Calculated properties

* InGaN2 (Cm, No. 8), under uniaxial strain of -1.5% in the [001] direction: PET-OMat-S (machine-learned potential) volume 14 Å³/atom
* SnSi4C7 (P-6, No. 174): LDA volume 13 Å³/atom
* CoNiB2 (Amm2, No. 38), under biaxial strain of +3% in the (001) plane: GGA-PBEsol volume 8 Å³/atom
* LiSbO2 (P3m1, No. 156): HSE06@PBE theoretical smallest direct gap 2.396 eV